Simulation summary

- OH⁻ attack on an Al(OH)2(H2O)-SbH2 cluster representing AlSb with Al–Sb bond rupture in aqueous medium, 3 further explicit waters, etchant at 1 mol/L, hydrolysis: r²SCAN-D4/SMD//B3LYP-D4 (remark: this method missed its lab check; includes the metal's uptake of water; the metal may hold too few waters) ΔGRC relative to isolated reactants (T = 25 °C) -68.0 kJ/mol, Gibbs energy of the first transition state relative to the separated reactants (Al-Sb breaks, 25 °C) -62.3 kJ/mol, Gibbs energy of the intermediate relative to the separated reactants (with the bond broken and no new group other than water on the metal, 25 °C) -79.4 kJ/mol, ΔG of TS2 vs. separated reactants (H transfer, 25 °C) -78.8 kJ/mol, free energy of the product complex with respect to the isolated reactants at 25 °C -134.0 kJ/mol
- aq. HO2⁻ oxidation of Ge(SiH3)(OH)2-SiH3 (Ge-Si bond, cluster model for SiGe), 2 further explicit waters, etchant at 1 mol/L, multistep oxidation: r²SCAN-D4/SMD//B3LYP-D4 (remark: this method missed its lab check) ΔGRC relative to isolated reactants (T = 25 °C) 8.4 kJ/mol, ΔG‡(TS1) vs. separated reactants (Ge–O formation, 25 °C) 18.7 kJ/mol, relative Gibbs energy of intermediate 1 (adduct, 25 °C, separated reactants = 0) 11.4 kJ/mol, Gibbs energy of the second transition state relative to the separated reactants (Si-O forms and Ge-O breaks, 25 °C) 30.0 kJ/mol, Gibbs energy of the second intermediate relative to the separated reactants (with the bond whole, 25 °C) -1.6 kJ/mol, G(TS3, Ge-Si breaking) − ΣG(isolated reactants) at 25 °C 10.1 kJ/mol
- aqueous cleavage of the Si-O bond of Si(CH(CH3)2)(OH)2-OSiH3 (a cluster model of a low-k film or a silane's monolayer) by HF2⁻, 3 further explicit waters, etchant at 1 mol/L, associative path: LC-ωPBE-D3(BJ)/SMD//B3LYP-D4 (remark: this method missed its lab check) ΔGRC relative to isolated reactants (T = 25 °C) 18.3 kJ/mol, ΔG‡(TS1) vs. separated reactants (Si–F formation, 25 °C) 72.4 kJ/mol, ΔG(separated reactants → intermediate adduct) at 25 °C 59.1 kJ/mol, ΔG(separated reactants → TS2) for Si–O bond cleavage with transfer of hydrogen at 25 °C 63.4 kJ/mol, free energy of the product complex with respect to the isolated reactants at 25 °C 23.7 kJ/mol
- the aqueous cleavage of the Si-O bond of Si(OH)2F-OSiH3 (a cluster model of SiO2) by H2F3⁻, 3 further explicit waters, etchant at 1 mol/L, associative path: PBE0-D3(BJ)/SMD//B3LYP-D4 (remark: this method missed its lab check) ΔGRC relative to isolated reactants (T = 25 °C) 5.2 kJ/mol, ΔG‡(TS1) vs. separated reactants (Si–F formation, 25 °C) 36.5 kJ/mol, ΔG(separated reactants → intermediate adduct) at 25 °C 9.6 kJ/mol, Gibbs free energy ΔG at 25 °C of the second transition state, involving cleavage of the Si–O bond and 2 hydrogen transfers, referenced to infinitely separated reactants 35.9 kJ/mol, free energy of the product complex with respect to the isolated reactants at 25 °C 5.9 kJ/mol
- the aqueous cleavage of the Si-As bond of SiH2(OH)-AsH2 (a cluster model of arsenic-doped silicon) by F⁻, 3 further explicit waters, etchant at 1 mol/L, associative path: PBE0-D3(BJ)/SMD//B3LYP-D4 (remark: this method missed its lab check) ΔGRC relative to isolated reactants (T = 25 °C) 17.5 kJ/mol, ΔG‡(TS1) vs. separated reactants (Si–F formation, 25 °C) 48.5 kJ/mol, relative Gibbs energy of intermediate 1 (adduct, 25 °C, separated reactants = 0) 27.7 kJ/mol, free energy of the second transition state (Si–As bond breaking) relative to the isolated reactants at 25 °C 36.3 kJ/mol, Gibbs free energy of the second intermediate (bond cleaved, new group on the central atom) relative to the separated reactants at 25 °C 25.4 kJ/mol, relative Gibbs energy of the third transition state (hydrogen transfer, 25 °C, separated reactants = 0) 26.4 kJ/mol
- the aqueous cleavage of the Si-N bond of Si(NH2)3-NHSi(CH3)3 (a cluster model of SiCN) by OH⁻, 3 further explicit waters, etchant at 1 mol/L, associative path: LC-ωPBE-D3(BJ)/SMD//B3LYP-D4 (remark: this method missed its lab check) ΔGRC relative to isolated reactants (T = 25 °C) 29.8 kJ/mol, ΔG‡(TS1) vs. separated reactants (Si–O formation, 25 °C) 77.8 kJ/mol, relative Gibbs energy of intermediate 1 (adduct, 25 °C, separated reactants = 0) 51.1 kJ/mol, ΔG of TS2 vs. separated reactants (H transfer, 25 °C) 68.5 kJ/mol, Gibbs free energy of the second intermediate (adduct) relative to the separated reactants at 25 °C 51.1 kJ/mol, free energy of the product complex with respect to the isolated reactants at 25 °C -7.2 kJ/mol
- the aqueous oxidation of the Si-Ge bond of SiH(GeH3)(SiH3)-GeH3 (a cluster model of SiGe) by peracetic acid, 3 further explicit waters, etchant at 1 mol/L, one-step oxidation: ωB97M-V/SMD//B3LYP-D4 (remark: this method missed its lab check) ΔGRC relative to isolated reactants (T = 25 °C) 22.3 kJ/mol, Gibbs energy of the transition state relative to the separated reactants (Si-O forms, Ge-O forms, Si-Ge breaks, O-O breaks and H transfer, 25 °C) 121.9 kJ/mol, free energy of the product complex with respect to the isolated reactants at 25 °C -390.3 kJ/mol
- HF2⁻-induced Si–N bond breaking in water at the SiH-NH vertex of a Si4(NH)6 cage that represents silicon nitride and carries H at its remaining vertices, 3 further explicit waters, etchant at 1 mol/L, associative path: ωB97M-V/C-PCM//B3LYP-D4 (remark: this method missed its lab check) ΔGRC relative to isolated reactants (T = 25 °C) 47.0 kJ/mol, ΔG‡(TS1) vs. separated reactants (Si–F formation, 25 °C) 52.5 kJ/mol, ΔG(separated reactants → intermediate adduct) at 25 °C -19.3 kJ/mol, free energy of the product complex with respect to the isolated reactants at 25 °C -77.6 kJ/mol
- aqueous cleavage of the Si-H bond of Si(BH3⁻)(SiH3)(OH)-H (a cluster model of silicon with boron) by HF, 3 further explicit waters, etchant at 1 mol/L, associative path: PBE0-D3(BJ)/SMD//B3LYP-D4 (remark: this method missed its lab check) ΔGRC relative to isolated reactants (T = 25 °C) 17.2 kJ/mol, ΔG_TS1 referenced to the separate reactants (Si–F bond making and H transfer, T = 25 °C) 94.8 kJ/mol, ΔG(separated reactants → intermediate adduct) at 25 °C 91.0 kJ/mol, G_rel of TS2 (Si-H scission, 3 H transfers, T = 25 °C, isolated reactants as zero) 105.6 kJ/mol, free energy of the product complex with respect to the isolated reactants at 25 °C -69.5 kJ/mol
- the aqueous cleavage of the Si-C bond of Si(OSiH3)(OH)2-CH3 (a cluster model of a low-k organosilicate) by water, 3 further explicit waters, in pure water, associative path: PBE0-D3(BJ)/SMD//B3LYP-D4 (remark: this method missed its lab check) ΔGRC relative to isolated reactants (T = 25 °C) 8.8 kJ/mol, relative Gibbs energy of intermediate 1 (adduct, 25 °C, separated reactants = 0) 100.4 kJ/mol, G(TS2, 2 H transfers) − G(separated reactants) at 25 °C 104.5 kJ/mol, Gibbs free energy of the second intermediate (adduct) relative to the separated reactants at 25 °C 62.0 kJ/mol, Gibbs energy of the third transition state relative to the separated reactants (Si-C breaks and 2 H transfers, 25 °C) 193.4 kJ/mol, free energy of the product complex with respect to the isolated reactants at 25 °C -72.5 kJ/mol
- the aqueous cleavage of the Si-N bond of SiH(OH)2-NHSiH3 (a cluster model of silicon nitride) by water, 3 further explicit waters, in pure water, direct path with no adduct: DLPNO-CCSD(T)/CBS//B3LYP-D4 plus ωB97M-V/SMD solvation (remark: this method missed its lab check) ΔGRC relative to isolated reactants (T = 25 °C) 16.5 kJ/mol, free energy of activation for Si–O bond formation with Si–N bond cleavage and 3 hydrogen transfers at 25 °C, measured from the isolated reactants 91.8 kJ/mol, free energy of the product complex with respect to the isolated reactants at 25 °C -14.0 kJ/mol
- OH⁻-induced Si–Si cleavage of Si(SiH3)2F-SiH3 in water (cluster model for Si), 3 further explicit waters, etchant at 1 mol/L, associative path: LC-ωPBE-D3(BJ)/SMD//B3LYP-D4 (remark: this method missed its lab check) ΔGRC relative to isolated reactants (T = 25 °C) 20.1 kJ/mol, relative Gibbs energy of intermediate 1 (adduct, 25 °C, separated reactants = 0) -7.2 kJ/mol, Gibbs free energy of the second intermediate (bond cleaved, new group on the central atom) relative to the separated reactants at 25 °C 23.2 kJ/mol, relative Gibbs energy of the third transition state (hydrogen transfer, 25 °C, separated reactants = 0) 25.9 kJ/mol, free energy of the product complex with respect to the isolated reactants at 25 °C -90.6 kJ/mol